With MS1, we obtain for the (100) surface of SrScSn in P4/nmm (9.5 Å film) a VBM depth below vacuum of 2.92 eV. With PET-MAD-S 1.6 (machine-learned potential), we obtain for the neutral Ca vacancy (VCa) (site 3 of 4) in Ca7Sn2GeN2 in Cmmm (24-atom cell, chemical potentials of the pure elements) a formation energy of 3.16 eV.